{"formula": "Mn2FeIn", "sg": "F-43m", "xc": "MACE-MPA-0 (machine-learned potential)", "remark": "not the ground state; without LO-TO splitting", "highest Γ-point phonon frequency [cm-1]": 210}
{"formula": "ZrCuGe2", "sg": "P4/nmm", "xc": "MACE-MPA-0 (machine-learned potential)", "remark": "without LO-TO splitting", "highest Γ-point phonon frequency [cm-1]": 232}
{"formula": "Y2ScPt6Pd3", "sg": "C2/m", "case": "+1.5% biaxial strain in (010), no Poisson relaxation", "xc": "r2SCAN", "remark": "without LO-TO splitting", "highest Γ-point phonon frequency [cm-1]": 201}
{"formula": "AuInSb", "sg": "P4/nmm", "xc": "PBEsol", "remark": "without LO-TO splitting", "highest Γ-point phonon frequency [cm-1]": 140}
{"formula": "Sr2RuGa", "sg": "R3m", "case": "at 1.5 GPa", "xc": "HSE06", "remark": "without LO-TO splitting", "highest Γ-point phonon frequency [cm-1]": 255}
{"formula": "MoP2", "sg": "Cmc21", "case": "-0.5% uniaxial strain along [100]", "xc": "r2SCAN", "remark": "without LO-TO splitting", "highest Γ-point phonon frequency [cm-1]": 535}
{"formula": "Ga2SeTe2", "sg": "Imm2", "case": "+3% biaxial strain in (001), no Poisson relaxation", "xc": "r2SCAN", "remark": "without LO-TO splitting", "highest Γ-point phonon frequency [cm-1]": 255}
{"formula": "LaCoNiP2", "sg": "I-4m2", "case": "+1% equibiaxial strain in (001)", "xc": "r2SCAN", "remark": "without LO-TO splitting", "highest Γ-point phonon frequency [cm-1]": 351}
{"formula": "InB3Sb2As2", "sg": "Amm2", "xc": "MACE-MPA-0 (machine-learned potential)", "remark": "without LO-TO splitting", "highest Γ-point phonon frequency [cm-1]": 453}
{"formula": "L12 AgCu3", "xc": "EAM (force field)", "remark": "without LO-TO splitting", "highest Γ-point phonon frequency [cm-1]": 226}
{"formula": "LaMo2Ga2C", "sg": "P4/mmm", "xc": "PBEsol", "remark": "without LO-TO splitting", "highest Γ-point phonon frequency [cm-1]": 612}
{"formula": "CsScS2O8", "sg": "P-3m1", "case": "on the lattice of RbScS2O8", "xc": "r2SCAN", "remark": "without LO-TO splitting", "highest Γ-point phonon frequency [cm-1]": 1306}
{"formula": "Ti4CuAl5", "sg": "P-6m2", "xc": "PBEsol", "remark": "without LO-TO splitting", "highest Γ-point phonon frequency [cm-1]": 341}
{"formula": "TiIr2Al", "sg": "Fm-3m", "xc": "PET-OMat-S (machine-learned potential)", "remark": "without LO-TO splitting", "highest Γ-point phonon frequency [cm-1]": 298}
{"formula": "Na3BiS4", "sg": "I-42m", "xc": "r2SCAN", "remark": "without LO-TO splitting", "highest Γ-point phonon frequency [cm-1]": 326}
{"formula": "Ge3Si", "sg": "Pmma", "xc": "r2SCAN", "remark": "without LO-TO splitting", "highest Γ-point phonon frequency [cm-1]": 405}